First-principles data

We ran DFT-HSE06 on Ba₂TiMnSe₆ [No. 164] (remark: not the ground state; doubtful: it includes the strain energy of another functional's geometry) and found that its E_form is -1.41 eV per atom.